DFT results

alpha-cristobalite SiO2 (101) surface carrying 4.9 × 10¹⁴ single silanols/cm², band of the O-H stretch of hydrogen-bonded OH bonded to Al and Si (one mode per cell) at the reacting site after the step O-SiMe3* + AlMe3 → O-AlMe2* + SiMe4 (earlier: SiMe3(NMe2) binds at O-H and loses NMe2 as HNMe2), slab model with a cell area of 1.6 nm²
functional: GGA-PBEsol
remark: such values missed their lab check in r2SCAN+rVV10; the product may have lower forms
harmonic wavenumber: 3243 cm-1

(0001) face of beta-Si3N4 carrying 6.0 NH2 sites and 6.0 NH sites per nm², band of the rock of NH2 bonded to Si (mixed with the bend of NH bonded to two Si; the lower in wavenumber of 2 such; one mode per cell) at the reacting site before the step N-MoF5* + NH3 → N-MoF4(NH2)* + HF (earlier: MoF6 binds at N-H and loses F as HF; one surface proton had also moved), slab model with a cell area of 1.5 nm²
functional: GGA-PBEsol
remark: such values missed their lab check in r2SCAN+rVV10
harmonic wavenumber: 782 cm-1

(110)-oriented silicon with hydrogen surface termination outside the reaction site, band of the twist of SiH2 bonded to Ge and Si (mixed with the rock of SiH3 bonded to Si; one mode per cell) at the reacting site after the step Si2H6(g) → Si2H5* + H* (at two bonded surface atoms (bare Si and bare Ge)), slab model with a cell area of 1.3 nm²
functional: r2SCAN+rVV10
remark: the product may have lower forms
harmonic wavenumber: 702 cm-1
harmonic wavenumber with D in place of H: 509 cm-1